Simulation summary

According to DFT (PBEsol), Ca2ScN3 (Immm) has a bulk modulus of 122 GPa. According to DFT (r2SCAN), MgHgSi2As4 (I-4) has a bulk modulus of 67 GPa.